First-principles data

bare ruthenium(0001), reaction Ru(EtCp)2 → C14H17Ru* + H* (by C-H scission; Ru(EtCp)2 = bis(ethylcyclopentadienyl)ruthenium) at a full inhibitor layer of ethanol (bound by EtOH → C2H5O* + ½ H2; 5.7 per nm²), less one molecule per cell,, lateral cell area: 1.57 nm² / rev-vdW-DF2//r2SCAN+rVV10 (remark: not checked against measurements; the inhibitors move aside, over an unknown barrier) / reaction energy from the separated reactants to the adsorbed products 0.20 eV
MoOCl$_3$_ads + AlH$_3$_ads → AlH$_3$Cl_ads + MoOCl$_2$_ads over Mo(110) / r2SCAN+rVV10//rev-vdW-DF2 (remark: this method puts whole depositions too far uphill; a bond is so stretched that an adsorbate may be little more than its pieces) / reaction energy E$_{rxn}$, non-interacting separate adsorbates 0.20 eV